- 3C-SiC, B(C), 3C polytype, charge +1, spin 1, about C3v symmetry, nucleus: C with 4 Si at 1.88 to 1.89 Å, 6.16 Å from the atom with the most spin, mean of 6 alike: HSE06 hybrid DFT (remark: the ground state is unsure) principal ¹³C hyperfine value (smallest in size) 0.35 MHz, principal ¹³C hyperfine value (middle in size) 0.39 MHz, principal ¹³C hyperfine value (largest in size) 3.64 MHz, core-polarization part of the isotropic ¹³C hyperfine coupling -1.17 MHz
- cubic diamond (C), O(C)–V(C) complex, charge -2, spin 1, about Cs symmetry, nucleus: C with 3 C at 1.49 to 1.50 Å, 2.69 Å from the atom with the most spin, mean of 2 alike: HSE06 hybrid DFT principal ¹³C hyperfine value (smallest in size) 111 MHz, principal ¹³C hyperfine value (middle in size) 111 MHz, principal ¹³C hyperfine value (largest in size) 192 MHz, core-polarization part of the isotropic ¹³C hyperfine coupling -29.6 MHz